First-principles data

R-3 MgPSe3(0001) on F-43m GaN(111)A | r²SCAN+rVV10 with HSE06 band edges | valence band discontinuity ΔE_v (positive if higher in the film) 1.49 eV | conduction band discontinuity ΔE_c (positive if higher in the film) 1.49 eV
Te2O5(001) (P2_1) with a ZnF2(100) (P4_2/mnm) overlayer, coincidence cell 3 | r²SCAN+rVV10 with HSE06 band edges | valence band discontinuity ΔE_v (positive if higher in the film) -1.57 eV | conduction band discontinuity ΔE_c (positive if higher in the film) 1.25 eV
RbI(100) (Fm-3m) with a BaO(100) (Fm-3m) overlayer | r²SCAN+rVV10 with HSE06 band edges | valence band discontinuity ΔE_v (positive if higher in the film) 1.90 eV | conduction band discontinuity ΔE_c (positive if higher in the film) 0.518 eV
Ru(0001) bonded to Ti-terminated PbTiO3(100) (tetragonal perovskite type) | r²SCAN+rVV10 (remark: this method failed a lab check: a work of adhesion's change between two substrates) | ideal work of separation (W_sep) 2.05 J/m2 | interfacial work of adhesion (bounded above by 2γ of the metal) 2.05 J/m2 | contact angle θ 112 °